Calculations on Cu2AlBSe4 (I-4) with r²SCAN yield a maximum Pockels coefficient r_max of 1.01 pm/V, a max. electro-optic FOM (n³r) of 22.0 pm/V and a maximum electro-optic figure of merit n³r/ε (ε along the field) of 2.32 pm/V.